{"formula": "pristine Cu(111) against hydroxylated m-ZrO₂(-111) carrying 4.5 μ-OH per nm²", "case": "initial uptake of tetrakis(ethylmethylamido)hafnium with no inhibitor, p_precursor = 10 Pa", "xc": "transition-state theory on rev-vdW-DF2//r²SCAN+rVV10 (no better than guessing on published processes)", "remark": "this method missed its lab check on sticking probabilities; first steps on ideal surfaces, not a film's selectivity; this approach missed its lab check on selectivity; uptake on Cu(111) may be too high; uptake on ZrO2 may be too high", "orders of magnitude by which uptake on Cu(111) is faster than on ZrO₂ at 150 °C": 0.0, "orders of magnitude by which uptake on Cu(111) is faster than on ZrO₂ at 250 °C": -0.4, "orders of magnitude by which uptake on Cu(111) is faster than on ZrO₂ at 350 °C": -1.5}